Pt2As3 (R-3c) / r2SCAN / mean atomic volume 19 Å^3/atom
YbNiRhAs₂ (P4/nmm, tetragonal) / r2SCAN / mean atomic volume 16 Å^3/atom